DFT results

Task: estimate the ωB97M-V/SMD//B3LYP-D4 result for aqueous SiH2(CH3)-H (before any attack on the bond shown by the dash).
Answer: WBI(Si–H_leaving) 0.95, IAO charge on the central Si atom 0.82 e, IAO charge on the leaving H -0.17 e, HOMO level -11.282 eV and LUMO eigenvalue (state may have diffuse character) 1.340 eV

Task: estimate the ωB97M-V/SMD//B3LYP-D4 result for the second transition state in the aqueous cleavage of the Si-H bond of Si(SiH3)F2-H (a cluster model of silicon) by HF with H3O⁺ (3 further explicit waters, etchant at 1 mol/L, its parts already together, associative path; at this point: Si-H breaks and H transfer).
Answer: WBI(Si–H_leaving) 0.38, IAO charge on the central Si atom 1.51 e and IAO charge on the leaving H -0.27 e